First-principles data

In4N2PAs [P3m1] by HSE → average DOS within approximately ±0.4 eV of the Fermi level 0.068 states/eV per atom
Ni3Cu2Al [P-3] by r2SCAN+rVV10 → average DOS within approximately ±0.4 eV of the Fermi level 0.802 states/eV per atom
Ni3Zn3Ga [R-3m], substitutional Hg on the Ga site, substitution level 1/4 by DFT-LDA → average DOS within approximately ±0.4 eV of the Fermi level 0.441 states/eV per atom
La4SbP2Se [P2/m] by GGA-PBEsol → average DOS within approximately ±0.4 eV of the Fermi level 0.313 states/eV per atom
CaGa4 [I4/mmm], substitutional Sr on the Ca site, substitution level 1/9 by GGA-PBEsol → average DOS within approximately ±0.4 eV of the Fermi level 0.254 states/eV per atom
TaWAl6 [Cmmm] by GGA-PBEsol → average DOS within approximately ±0.4 eV of the Fermi level 0.387 states/eV per atom, mixing enthalpy with respect to I4/mmm TaAl3 and I4/mmm WAl3 -2.615 meV/atom
TaW3S5Se3 [P3m1], neutral W monovacancy (site 1 of 3), periodic cell with 36 atoms by r2SCAN+rVV10+SOC → average DOS within approximately ±0.4 eV of the Fermi level 0.318 states/eV per atom
MgIrP [P21/c], substitutional Pt on the Ir site, with 12.5% platinum by r²SCAN → average DOS within approximately ±0.4 eV of the Fermi level 0.210 states/eV per atom
NbPt2 [Immm], substitutional Ag on the Nb site, substitution level 1/9 by HSE → average DOS within approximately ±0.4 eV of the Fermi level 0.463 states/eV per atom
Ti6TaSiC4 [P-6m2], neutral C monovacancy (site 1 of 2), periodic cell with 48 atoms by r2SCAN+SOC → average DOS within approximately ±0.4 eV of the Fermi level 0.485 states/eV per atom
TiPt4Se5Te5 [P3m1] by r2SCAN+D3(BJ) → average DOS within approximately ±0.4 eV of the Fermi level 0.399 states/eV per atom, spin polarization ratio near the Fermi energy 13.49 %, max. atomic spin moment ms 0.206 Bohr magnetons
SrCaPd2CuGe3 [P1] by rev-vdW-DF2 → average DOS within approximately ±0.4 eV of the Fermi level 0.549 states/eV per atom
RuTlOCl4, neutral Tl monovacancy in a sheet, periodic cell with 28 atoms by GGA-PBEsol → average DOS within approximately ±0.4 eV of the Fermi level 0.492 states/eV per atom
W2STe3 [Pm] by LAK → average DOS within approximately ±0.4 eV of the Fermi level 0.188 states/eV per atom
rock salt indium mononitride, substitutional F on the N site, with 25% fluorine by GGA-PBEsol → average DOS within approximately ±0.4 eV of the Fermi level 0.214 states/eV per atom
PtAgCu5Al [R3m], Mg substituting for Ag, 1 in 4 by HSE → average DOS within approximately ±0.4 eV of the Fermi level 0.270 states/eV per atom
lacunar spinel Nb4GaS8, neutral S monovacancy (4-fold site), periodic cell with 26 atoms by GFN1-xTB (tight binding) → average DOS within approximately ±0.4 eV of the Fermi level 0.921 states/eV per atom
Ta4Al5 [I4/mmm], Sn substituting for Al (next to 8 Al and 4 Ta), 1 in 15 by GGA-PBEsol → average DOS within approximately ±0.4 eV of the Fermi level 0.458 states/eV per atom
CaTi2O4 [Cmcm], substitutional P on the O site (next to 2 Ca and 3 Ti), substitution level 1/24 by SOGGA → average DOS within approximately ±0.4 eV of the Fermi level 0.431 states/eV per atom
Sc5AuAl4 [P4/mmm], neutral Sc monovacancy (site 3 of 3), periodic cell with 40 atoms by GGA-PBEsol → average DOS within approximately ±0.4 eV of the Fermi level 0.590 states/eV per atom
ZrMn6AlSn5 [P-6m2], neutral Zr-on-Sn antisite (site 1 of 4), periodic cell with 39 atoms by DFT-LDA → average DOS within approximately ±0.4 eV of the Fermi level 0.844 states/eV per atom, spin polarization ratio near the Fermi energy 10.86 %, max. atomic spin moment ms 2.040 Bohr magnetons
Mg3Pd2Ag3 [P-62m], substitutional Cd on the Mg site, substitution level 1/9 by HSE → average DOS within approximately ±0.4 eV of the Fermi level 0.278 states/eV per atom
NbB3 [C2/c] by vdW-DF2 → average DOS within approximately ±0.4 eV of the Fermi level 0.256 states/eV per atom
TaWSi4 [C2/m], neutral Si monovacancy (next to 5 Si, 2 Ta and 3 W), periodic cell with 36 atoms by r2SCAN-L → average DOS within approximately ±0.4 eV of the Fermi level 0.322 states/eV per atom